At the optB88-vdW level, the (110) surface plane of Ti₄CN₃ [P2/c, No. 13] (film 7.6 angstroms in thickness) shows a DOS within ~0.2 eV of EF of 0.288 states/eV per atom.

According to PET-MAD-S 1.6 (machine-learned potential), Sr2LaF8 [Immm] has a lowest optical phonon frequency at Γ (imaginary shown as negative) of 37.30 cm⁻¹.

At the r²SCAN+SOC level, a neutral Ca-on-Al antisite in Ca2RhAl3 [R-3m] (24-atom cell, from the pure elements) shows a ΔEf of 2.13 eV.

According to HISS, a sheet of SnTeS4 [Pmn21] (2 layers) has an electron affinity χ of 4.97 eV.

At the HISS level, the (010) surface of InAl3As3Sb [Cm] (8.3 Å film) shows a computed energy band gap of 1.94 eV.

At the PBEsol level, the neutral Zn_Pt defect (12-fold site) in ZnPt₇Si₂ [I4/mmm, No. 139] (30 atoms per supercell, pure elements as reference) shows a ΔEf of -0.67 eV.

According to LDA, the neutral Vac_Si defect (site 2 of 2) in ordered Ge₀.₅Si₀.₅O₂ [Pmmm, No. 47] (48-site supercell) (remark: doubtful: the moment doesn't fit the electron count, so bands are partly filled on this k-mesh) has a net spin magnetic moment per cell of 3.318 μB and a max. atomic spin moment ms of 0.348 μB.

According to PBEsol, Sn₂GaCuO₆ [R3, No. 146] has an E_f of -1.48 eV/atom.

At the r²SCAN+SOC level, the P_Se defect in Bi₂Rh₃Se₂ [C2/m, No. 12] (doped with 25% phosphorus) shows a DOS within ~0.4 eV of EF of 0.501 states/eV per atom.

At the OFR2 level, Sn₂Zn₂Ca [I4/mmm, No. 139] shows a DOS within ~0.2 eV of EF of 0.213 states/eV per atom.

According to HSE06, the (100) surface plane of MoSc₂Si₂ [P4/mbm, No. 127] (film 6.7 angstroms in thickness) has a DOS within ~0.2 eV of EF of 0.662 states/eV per atom.

At the HSE06 level, a sheet of Ge2SeTe [P21/m] (1 layer) shows an electron affinity χ of 3.50 eV.

At the HSE06 level, AlMo₆Ti [C2/m, No. 12] shows a DOS within ~0.4 eV of EF of 0.573 states/eV per atom.

At the optB88-vdW level, the neutral Te_Bi defect in Bi₂MgTe₄ [R3̄m, No. 166] (28 atoms per supercell, pure elements as reference) (remark: doubtful: it includes the strain energy of another functional's geometry) shows a ΔEf of 1.40 eV.

According to PBEsol+D3(BJ), the As_Se defect in GaCuMg₂Se₄ [I4̄2m, No. 121] (1 out of 20) (remark: doubtful: it includes the strain energy of another functional's geometry) has a substitution energy of 2.13 eV.

According to HSE06, Pt substituting for Mn in Sr3MnN3 [Cmcm] (1 in 4) (remark: doubtful: the result may owe much to the strain of another method's geometry) has a computed width of the largest electronic gap close to EF of 0.339 eV and a computed highest occupied to lowest unoccupied eigenvalue gap of 0.339 eV.